Calculated properties

Formula & Case & Functional & Remark & E_seg relative to a substitutional site in bulk CuAl2 (negative if bound) [eV] \\
\hline
Ge replacing Cu at the (112)[1-10] STGB in θ-CuAl2 & solute at the most compressed Cu site of the GB, 1 atom per 0.83 nm² & DFT (r2SCAN) & not checked against measurements & 0.35 \\